First-principles data

Q: What does r2SCAN + T-matrix and Boltzmann transport give for a Ni atom occupying an In lattice site (Ni_In) in bixbyite In2O3 (Ia-3, no. 206) (S6-symmetric In site, charge -1, 2 unpaired electrons, no free-carrier scattering, 1e20 defects/cm³) (remark: this method missed its lab check on dopants that give free carriers; the defect's scattering is probably a little low; leaves out scattering by the defect's spin or reorientation)?
A: The lattice contribution to thermal conductivity at 300 K including boundary scattering with L_b = 20 nm is 3.67 W/mK, the lattice contribution to thermal conductivity at 300 K including boundary scattering with L_b = 100 nm is 6.13 W/mK and the lattice contribution to thermal conductivity at 300 K including boundary scattering with L_b = 1000 nm is 10.4 W/mK.

Q: What does r2SCAN + T-matrix and Boltzmann transport give for Cu on Ga's site in alpha-Ga2O3 (R-3c) (neutral, 2 unpaired electrons, averaged over directions) (remark: this method missed its lab check; leaves out scattering by the defect's spin or reorientation)?
A: The lattice heat conductivity for 1 × 10¹⁷ defects per cubic centimetre at 300 K is 16.3 W/mK, the lattice component of the thermal conductivity at 300 K with 1 × 10¹⁸ defects per cm³ is 16.3 W/mK, the lattice heat conductivity for 1 × 10¹⁹ defects per cubic centimeter at 300 K is 16.3 W/mK, the phononic thermal conductivity at 300 K with 1 × 10²⁰ defects per cubic centimeter is 16.1 W/mK and the lattice thermal conductivity κ_L (300 K, 1e21 defects/cm³) is 14.7 W/mK.

Q: What does r2SCAN + T-matrix and Boltzmann transport give for a Si atom occupying an O lattice site (Si_O) in ZnInGaO4 (R3m, no. 160) (ordered model, (1 Zn + 3 In)-coordinated O site, charge +4, Si relaxed off the site, like an interstitial beside a vacancy, no free-carrier scattering, 1e20 defects/cm³, averaged over directions) (remark: this method missed its lab check on dopants that give free carriers; the defect's scattering is probably a little low; the real, disordered material conducts heat much less well; rough, as an atom is too loosely held to be harmonic)?
A: The lattice contribution to thermal conductivity at 300 K including boundary scattering with L_b = 20 nm is 3.73 W/mK, the lattice contribution to thermal conductivity at 300 K including boundary scattering with L_b = 100 nm is 5.14 W/mK and the lattice contribution to thermal conductivity at 300 K including boundary scattering with L_b = 1000 nm is 7.27 W/mK.

Q: What does HSE06 (partly with r2SCAN force constants) + T-matrix and Boltzmann transport give for a C atom occupying a N lattice site (C_N) in wurtzite AlN (P63mc, no. 186) (charge +5, C relaxed off the site, like an interstitial beside a vacancy, no free-carrier scattering, 1e20 defects/cm³, averaged over directions) (remark: the same calculation in r2SCAN missed its lab check on dopants that give free carriers; the defect's scattering is probably a little low; the force constants are rough)?
A: The lattice contribution to thermal conductivity at 300 K including boundary scattering with L_b = 20 nm is 20.2 W/mK, the lattice contribution to thermal conductivity at 300 K including boundary scattering with L_b = 100 nm is 33.9 W/mK and the lattice contribution to thermal conductivity at 300 K including boundary scattering with L_b = 1000 nm is 53.6 W/mK.

Q: What does PBEsol (partly with r2SCAN force constants) + T-matrix and Boltzmann transport give for Zn on Si's site in 4H-SiC (P63mc) (4H polytype, hexagonal (h) Si site, charge -1, 1 unpaired electron, no free-carrier scattering, 1e20 defects/cm³, averaged over directions) (remark: the same calculation in r2SCAN missed its lab check on dopants that give free carriers; leaves out scattering by the defect's spin or reorientation; rough, as its electronic state depends on the k-points; sensitive to a small gap between the defect's levels)?
A: The lattice thermal conductivity at 300 K with defect scattering from the mass difference only is 240 W/mK.

Q: What does r2SCAN + T-matrix and Boltzmann transport give for Ta on Ga's site in zinc-blende GaAs (F-43m) (charge +2, no free-carrier scattering, 1e20 defects/cm³) (remark: this method missed its lab check on dopants that give free carriers; the defect's scattering is probably a little low)?
A: The lattice contribution to thermal conductivity at 300 K including boundary scattering with L_b = 20 nm is 4.96 W/mK, the lattice contribution to thermal conductivity at 300 K including boundary scattering with L_b = 100 nm is 8.92 W/mK and the lattice contribution to thermal conductivity at 300 K including boundary scattering with L_b = 1000 nm is 14.3 W/mK.

Task: estimate the PBEsol (partly with r2SCAN force constants) + T-matrix and Boltzmann transport result for a Ca substitutional (Ca_C) in diamond (C) (neutral) (remark: the same calculation in r2SCAN missed its lab check; rough, as its electronic state depends on the k-points; the force constants are rough; sensitive to a small gap between the defect's levels).
Answer: lattice heat conductivity for 1 × 10¹⁷ defects per cubic centimetre at 300 K 2290 W/mK, lattice component of the thermal conductivity at 300 K with 1 × 10¹⁸ defects per cm³ 2120 W/mK, lattice heat conductivity for 1 × 10¹⁹ defects per cubic centimeter at 300 K 1370 W/mK and phononic thermal conductivity at 300 K with 1 × 10²⁰ defects per cubic centimeter 473 W/mK

Task: estimate the PBEsol (partly with r2SCAN force constants) + T-matrix and Boltzmann transport result for I on Si's site in diamond cubic Si (Fd-3m) (charge +2, 1 unpaired electron, no free-carrier scattering, 1e20 defects/cm³) (remark: the same calculation in r2SCAN missed its lab check on dopants that give free carriers; leaves out scattering by the defect's spin or reorientation; from a small supercell, whose images affect the defect strongly).
Answer: lattice contribution to thermal conductivity at 300 K including boundary scattering with L_b = 20 nm 10.8 W/mK, lattice contribution to thermal conductivity at 300 K including boundary scattering with L_b = 100 nm 18.1 W/mK and lattice contribution to thermal conductivity at 300 K including boundary scattering with L_b = 1000 nm 24.9 W/mK